DFT results

* TiPdPb (F-43m): PET-OMat-S+D3(BJ) (machine-learned potential) Voigt–Reuss–Hill shear modulus 43.78 GPa, Hill-averaged Young's modulus 117.8 GPa, elastic modulus C11 175.2 GPa, elastic modulus C12 103.5 GPa, elastic modulus C44 50.02 GPa, polycrystalline Poisson's ratio ν (Hill average) 0.346
* Zr2MoSi2 (P4/mbm): PET-OMAD-S (machine-learned potential) Voigt–Reuss–Hill shear modulus 95.43 GPa, Hill-averaged Young's modulus 237.9 GPa, elastic modulus C11 278.6 GPa, elastic modulus C12 122.4 GPa, elastic modulus C13 99.18 GPa, elastic modulus C33 222.6 GPa
* Rb2AgAuH6 (I4/mmm): DFT (r2SCAN) Voigt–Reuss–Hill shear modulus 11.32 GPa, Hill-averaged Young's modulus 27.60 GPa, elastic modulus C11 30.50 GPa, elastic modulus C12 5.59 GPa, elastic modulus C13 11.14 GPa
* Be2Si2BiAs3 (C2): SevenNet-l3i5 (machine-learned potential) Voigt–Reuss–Hill shear modulus 27.37 GPa, Hill-averaged Young's modulus 71.38 GPa, polycrystalline Poisson's ratio ν (Hill average) 0.304, speed of sound (longitudinal, polycrystalline) 4.435 km s⁻¹, transverse elastic wave velocity in the polycrystal 2.354 km s⁻¹, Debye temperature ΘD from the average sound velocity 282.4 K
* FeCo4Mn (P6/mmm): PET-OMat-S (machine-learned potential) (remark: doubtful: the cell is unstable against strain in DFT) Voigt–Reuss–Hill shear modulus 64.97 GPa, Hill-averaged Young's modulus 164.5 GPa, elastic modulus C11 239.5 GPa, elastic modulus C12 83.84 GPa, elastic modulus C13 32.37 GPa, elastic modulus C33 279.0 GPa
* Ag3Ga2BiSe6 (C2/m): PET-OMAD-S (machine-learned potential) Voigt–Reuss–Hill shear modulus 24.36 GPa, Hill-averaged Young's modulus 65.27 GPa, polycrystalline Poisson's ratio ν (Hill average) 0.340, speed of sound (longitudinal, polycrystalline) 3.645 km s⁻¹, transverse elastic wave velocity in the polycrystal 1.796 km s⁻¹, Debye temperature ΘD from the average sound velocity 217.6 K
* Ti3WCu3 (R3m): EAM (force field) Voigt–Reuss–Hill shear modulus 34.57 GPa, Hill-averaged Young's modulus 94.10 GPa, elastic modulus C11 170.7 GPa, elastic modulus C12 81.94 GPa, elastic modulus C13 76.80 GPa, elastic modulus C33 206.6 GPa
* RhFeBi2O8 (Cmmm): SevenNet-l3i5 (machine-learned potential) Voigt–Reuss–Hill shear modulus 57.70 GPa, Hill-averaged Young's modulus 152.9 GPa, polycrystalline Poisson's ratio ν (Hill average) 0.325, speed of sound (longitudinal, polycrystalline) 5.432 km s⁻¹, transverse elastic wave velocity in the polycrystal 2.767 km s⁻¹, Debye temperature ΘD from the average sound velocity 393.2 K
* ordered CdBeSe0.5Te1.5 (P3m1): SevenNet-l3i5 (machine-learned potential) Voigt–Reuss–Hill shear modulus 6.58 GPa, Hill-averaged Young's modulus 18.74 GPa, elastic modulus C11 44.11 GPa, elastic modulus C12 41.96 GPa, elastic modulus C13 29.19 GPa, elastic modulus C33 91.90 GPa
* Hf2WTiO8 (C222): PET-OMat-S (machine-learned potential) Voigt–Reuss–Hill shear modulus 44.19 GPa, Hill-averaged Young's modulus 122.7 GPa, polycrystalline Poisson's ratio ν (Hill average) 0.388, speed of sound (longitudinal, polycrystalline) 5.726 km s⁻¹, transverse elastic wave velocity in the polycrystal 2.450 km s⁻¹, Debye temperature ΘD from the average sound velocity 346.4 K
* Si5Ge4Sn (Imm2): GFN1-xTB (tight binding) Voigt–Reuss–Hill shear modulus 35.23 GPa, Hill-averaged Young's modulus 91.63 GPa, polycrystalline Poisson's ratio ν (Hill average) 0.300, Vickers hardness (empirical model) 5.320 GPa, speed of sound (longitudinal, polycrystalline) 5.667 km s⁻¹, transverse elastic wave velocity in the polycrystal 3.027 km s⁻¹
* Hf4Fe3Co (P4/mmm): MACE-MPA-0 (machine-learned potential) Voigt–Reuss–Hill shear modulus 78.77 GPa, Hill-averaged Young's modulus 200.0 GPa, elastic modulus C11 263.7 GPa, elastic modulus C12 88.91 GPa, elastic modulus C13 85.70 GPa, elastic modulus C33 252.6 GPa
* ordered Zn2Sn0.5Ge0.5O4 (C2/m): SevenNet-l3i5+D3(BJ) (machine-learned potential) Voigt–Reuss–Hill shear modulus 57.21 GPa, Hill-averaged Young's modulus 152.9 GPa, polycrystalline Poisson's ratio ν (Hill average) 0.336, speed of sound (longitudinal, polycrystalline) 6.171 km s⁻¹, transverse elastic wave velocity in the polycrystal 3.066 km s⁻¹, Debye temperature ΘD from the average sound velocity 456.2 K
* Mn4SiC2As (P-6m2): PET-OMat-S (machine-learned potential) (remark: not the ground state) Voigt–Reuss–Hill shear modulus 26.94 GPa, Hill-averaged Young's modulus 76.18 GPa, elastic modulus C11 220.3 GPa, elastic modulus C12 105.3 GPa, elastic modulus C13 112.1 GPa, elastic modulus C33 231.3 GPa
* RuNi2Ge4 (R-3m): PET-OMat-S (machine-learned potential) Voigt–Reuss–Hill shear modulus 48.68 GPa, Hill-averaged Young's modulus 130.2 GPa, elastic modulus C11 177.0 GPa, elastic modulus C12 130.7 GPa, elastic modulus C13 81.69 GPa, elastic modulus C33 258.4 GPa
* InCoGaF6 (C2): DFT (r2SCAN) Voigt–Reuss–Hill shear modulus 9.47 GPa, Hill-averaged Young's modulus 26.38 GPa, polycrystalline Poisson's ratio ν (Hill average) 0.393, speed of sound (longitudinal, polycrystalline) 3.599 km s⁻¹, transverse elastic wave velocity in the polycrystal 1.513 km s⁻¹, Debye temperature ΘD from the average sound velocity 202.4 K
* ordered Hg0.25Cd0.75S0.75Te0.25 (P3m1): PET-MAD-S 1.6+D3(BJ) (machine-learned potential) Voigt–Reuss–Hill shear modulus 14.09 GPa, Hill-averaged Young's modulus 38.87 GPa, elastic modulus C11 73.98 GPa, elastic modulus C12 46.59 GPa, elastic modulus C13 39.96 GPa, elastic modulus C33 83.32 GPa
* CsKMoBr6 (F-43m): PET-OMat-S (machine-learned potential) Voigt–Reuss–Hill shear modulus 2.84 GPa, Hill-averaged Young's modulus 7.71 GPa, elastic modulus C11 12.38 GPa, elastic modulus C12 7.45 GPa, elastic modulus C44 3.12 GPa, polycrystalline Poisson's ratio ν (Hill average) 0.359
* NaAuTe (P63/mmc): PET-MAD-S 1.6 (machine-learned potential) Voigt–Reuss–Hill shear modulus 11.41 GPa, Hill-averaged Young's modulus 30.86 GPa, elastic modulus C11 93.37 GPa, elastic modulus C12 62.11 GPa, elastic modulus C13 11.29 GPa, elastic modulus C33 31.20 GPa
* Sr2PdLiAs2 (Pmmn): MACE-MPA-0 (machine-learned potential) Voigt–Reuss–Hill shear modulus 26.78 GPa, Hill-averaged Young's modulus 67.91 GPa, max. Γ phonon freq. (computed cell) 361.6 1/cm, relative energy E_rel (reference: Amm2 ordering) 35.85 meV per atom, polycrystalline Poisson's ratio ν (Hill average) 0.268, speed of sound (longitudinal, polycrystalline) 4.074 km s⁻¹
* Rb2AuBi (Cmcm): DFT (PBEsol) Voigt–Reuss–Hill shear modulus 5.86 GPa, Hill-averaged Young's modulus 15.46 GPa, polycrystalline Poisson's ratio ν (Hill average) 0.320, speed of sound (longitudinal, polycrystalline) 1.877 km s⁻¹, transverse elastic wave velocity in the polycrystal 0.967 km s⁻¹
* Ge6SnSSe6 (R3m): DFT (PBEsol) Voigt–Reuss–Hill shear modulus 29.99 GPa, Hill-averaged Young's modulus 74.65 GPa, elastic modulus C11 112.5 GPa, elastic modulus C12 24.62 GPa, elastic modulus C13 31.66 GPa, elastic modulus C33 56.57 GPa
* In4Al3Sb4As3 (Imm2): PET-OMat-S (machine-learned potential) Voigt–Reuss–Hill shear modulus 24.15 GPa, Hill-averaged Young's modulus 61.81 GPa, polycrystalline Poisson's ratio ν (Hill average) 0.280, Vickers hardness (empirical model) 3.646 GPa, speed of sound (longitudinal, polycrystalline) 4.045 km s⁻¹, transverse elastic wave velocity in the polycrystal 2.237 km s⁻¹
* CaTi2O5 (P-1): SevenNet-0 (machine-learned potential) Voigt–Reuss–Hill shear modulus 42.24 GPa, Hill-averaged Young's modulus 107.3 GPa, polycrystalline Poisson's ratio ν (Hill average) 0.271, speed of sound (longitudinal, polycrystalline) 6.191 km s⁻¹, transverse elastic wave velocity in the polycrystal 3.472 km s⁻¹, Debye temperature ΘD from the average sound velocity 492.0 K
* LuOH (R-3m): GAM Voigt–Reuss–Hill shear modulus 49.20 GPa, Hill-averaged Young's modulus 128.9 GPa, elastic modulus C11 202.7 GPa, elastic modulus C12 90.77 GPa, elastic modulus C13 69.85 GPa
* SmLiO2 (R-3m): MACE-MPA-0 (machine-learned potential) Voigt–Reuss–Hill shear modulus 25.06 GPa, Hill-averaged Young's modulus 69.00 GPa, elastic modulus C11 167.6 GPa, elastic modulus C12 58.15 GPa, elastic modulus C13 45.99 GPa, elastic modulus C33 205.0 GPa
* Ru7Al (Fm-3m): SevenNet-0 (machine-learned potential) Voigt–Reuss–Hill shear modulus 9.51 GPa, Hill-averaged Young's modulus 28.21 GPa, elastic modulus C11 286.3 GPa, elastic modulus C12 258.1 GPa, elastic modulus C44 7.27 GPa, polycrystalline Poisson's ratio ν (Hill average) 0.482
* ordered WMo2Al0.5Ga0.5 (P-1), ordered P-1 structure: SevenNet-0 (machine-learned potential) Voigt–Reuss–Hill shear modulus 88.07 GPa, Hill-averaged Young's modulus 236.8 GPa, max. Γ phonon freq. (computed cell) 316.5 1/cm, relative energy E_rel (reference: Pmmm ordering) -2.229 meV per atom, polycrystalline Poisson's ratio ν (Hill average) 0.345, speed of sound (longitudinal, polycrystalline) 5.718 km s⁻¹
* AsBi (C2/m): SevenNet-0 (machine-learned potential) Voigt–Reuss–Hill shear modulus 12.65 GPa, Hill-averaged Young's modulus 33.67 GPa, polycrystalline Poisson's ratio ν (Hill average) 0.331, speed of sound (longitudinal, polycrystalline) 2.470 km s⁻¹, transverse elastic wave velocity in the polycrystal 1.242 km s⁻¹, Debye temperature ΘD from the average sound velocity 135.3 K
* Ga2BiSbO8 (Immm): MACE-MPA-0 (machine-learned potential) Voigt–Reuss–Hill shear modulus 79.89 GPa, Hill-averaged Young's modulus 206.9 GPa, polycrystalline Poisson's ratio ν (Hill average) 0.295, speed of sound (longitudinal, polycrystalline) 6.256 km s⁻¹, transverse elastic wave velocity in the polycrystal 3.374 km s⁻¹, Debye temperature ΘD from the average sound velocity 492.6 K
* SrAuAl2Ge (I4mm): PET-OMAD-S (machine-learned potential) Voigt–Reuss–Hill shear modulus 38.08 GPa, Hill-averaged Young's modulus 96.85 GPa, elastic modulus C11 108.0 GPa, elastic modulus C12 48.71 GPa, elastic modulus C13 49.99 GPa, elastic modulus C33 124.4 GPa
* PdCo2B (Cmcm): PET-OMat-S (machine-learned potential) Voigt–Reuss–Hill shear modulus 64.75 GPa, Hill-averaged Young's modulus 175.6 GPa, polycrystalline Poisson's ratio ν (Hill average) 0.356, speed of sound (longitudinal, polycrystalline) 5.589 km s⁻¹, transverse elastic wave velocity in the polycrystal 2.645 km s⁻¹, Debye temperature ΘD from the average sound velocity 404.1 K